First-principles data

[PBE0-D3(BJ)//ωB97X-D3(BJ)] gas-phase electron-impact dissociative ionization e + MoOCl(OH) → MoO(OH)⁺ + Cl + 2e (remark: not checked against measurements): thermochemical threshold at 0 K = 12.27 eV